Computed values

At the LDA level, 312 MAX phase Ti3C2Ge (remark: doubtful: it includes the strain energy of another functional's geometry) shows a formation energy from the elements of -0.9 eV per atom.
According to PBE, paraelectric hexagonal YMnO3 (P63/mmc) has a formation energy from the elements of -2.7 eV per atom.
At the PBE level, FeNiO3 (R-3) shows a formation energy from the elements of -1.0 eV per atom.
At the PBE level, VWNbO6 (Cm) shows a formation energy from the elements of -2.2 eV per atom.
According to LDA, CdZnO2 (P-4m2) (remark: doubtful: it includes the strain energy of another functional's geometry) has a formation energy from the elements of -1.4 eV per atom.
According to revPBE, BaFe2HfO6 (P4/mmm) (remark: doubtful: it includes the strain energy of another functional's geometry) has a formation energy from the elements of -1.7 eV per atom.
According to PBEsol, rubidium germanium iodide (RbGeI3) (Pm-3m) has a formation energy from the elements of -1.0 eV per atom.
At the PBEsol level, La2CoSiO6 (P4/mmm) shows a formation energy from the elements of -2.8 eV per atom.
At the LDA level, Sr2HfPbO6 (Fm-3m) shows a formation energy from the elements of -2.8 eV per atom.
At the PBEsol level, ScInNb2O8 (P2) shows a formation energy from the elements of -2.8 eV per atom.
At the SCAN level, Mg2CdCaSe4 (Cm) (remark: doubtful: it includes the strain energy of another functional's geometry) shows a formation energy from the elements of -1.4 eV per atom.
At the PBE level, PrMn2Fe2Sn2 (Pnnm) shows a formation energy from the elements of 0.0 eV per atom.